Calculated properties

* isolated slab with 6 metal-atom layers built from bulk ferroelectric Pca21 ZrO2 in the (100) orientation, peroxide-type oxygen adsorption on both sides, 2 O per side per 26 Å² cell, polar c-axis: HSE06 on r2SCAN+rVV10 geometries (remark: not checked against measurements; the bare film is only metastable) adsorption energy per O atom as peroxide, relative to the bare film and O2 (negative if favorable) 0.508 eV, change in ionization potential relative to the bare film (from the bulk VBM, averaged over both surfaces) 1.34 eV
* isolated slab with 6 metal-atom layers built from bulk ferroelectric Pca21 Hf0.5Zr0.5O2 in the (010) orientation, each surface takes up 1 O as peroxide per 27 Å² cell, polar direction c, Hf and Zr ordered in alternate layers: r2SCAN+rVV10 (remark: not checked against measurements; the bare film is only metastable) adsorption energy per O atom as peroxide, relative to the bare film and O2 (negative if favorable) 0.028 eV, change in ionization potential relative to the bare film (from the bulk VBM, averaged over both surfaces) 0.00 eV
* freestanding AlN thin film with (0001) orientation and 6 cation layers derived from the wurtzite structure (P63mc), 2 by 2 cell, the positive face taking up 2 Cl⁻ and the negative face the same number of H⁺ for every 33 Å²: PBEsol on r2SCAN+rVV10 geometries (remark: not checked against measurements; includes the effect of the field from its faces' net charge; the bare film is only metastable) ΔE_rxn per pair of charges added to the faces (clean-slab reference, HCl consumed, exothermic if negative) -5.646 eV
* isolated slab with 3 metal-atom layers built from bulk ferroelectric Pca21 HfO2 in the (001) orientation, P ∥ c, F⁻(ads) on the P+ face and substitutional F_O on the P− face, 1 of each per 26 Å² cell: PBEsol on r2SCAN+rVV10 geometries (remark: not checked against measurements; the bare film is only metastable) energy change ΔE on adding charges to the faces of the bare film by uptake of HF and loss of H2O (per pair, negative when favoured) -3.954 eV